crystal, symmetry, method, reflectivity for light of wavelength 450 nm [%], reflectivity for light of wavelength 550 nm [%], reflectivity for light of wavelength 633 nm [%], reflectivity for light of wavelength 650 nm [%]
SrLaTeSe, R3m, r²SCAN+rVV10, 16, 12, 13, 14
ScGaSn2, P4/mmm, r2SCAN, 66, 70, 73, 73
NbW2Mo3, "Cmmm, #65", r2SCAN, 59, 58, 60, 60
Sc6NiIn2, "P-62m, #189", r2SCAN, 42, 44, 49, 50
B2 TiPt, Pm-3m, r2SCAN, 33, 29, 48, 56
MgRhCuAu, "F-43m, #216", r2SCAN, 51, 54, 60, 61
Mg4Pt, "Pbam, #55", r2SCAN, 71, 79, 80, 80
Y3AuC2, "P6_3/mmc, #194", r2SCAN, 58, 58, 59, 58
Ca8Au2N3, "C2/m, #12", r2SCAN, 28, 18, 15, 13
LaZn2, "Imma, #74", r2SCAN, 64, 62, 59, 58
NiPt2Ag, "R3m, #160", r2SCAN, 56, 61, 66, 67
Sn4Bi3, "R-3m, #166", r²SCAN+rVV10, 93, 93, 93, 93
Dy2CdGe2, "P4/mbm, #127", r2SCAN, 49, 50, 47, 46
AgAu6Al2, "Amm2, #38", r2SCAN, 65, 71, 74, 75
Ho3Ag3Ga8, Immm, r2SCAN, 59, 60, 61, 61
MgSn2Bi, P21/m, r²SCAN+rVV10, 71, 76, 75, 75